DFT results

crystal	case	method	remark	transition level above valence band of Si0.25Ge0.75 (0/-1) [eV]	transition level above valence band of Si0.25Ge0.75 (0/-2) [eV]
O vacancy with added NH near the interface of SiO2 on relaxed Si0.25Ge0.75(001)	d_int = 0.0 Å (in a-SiO2, from interface #1)	HSE06	one site in one model; one charge is only metastable; the passivant doesn't stay bonded at the defect; its rebonding leaves an atom further out short of a bond; this method missed its lab check	2.94	1.69